MnAu4 in I4/m / DFT (r2SCAN) / net magnetic moment μ 0.9 Bohr magnetons per atom; vs experimental value: saturation moment per atom 0.83 μB (macroscopic magnetization)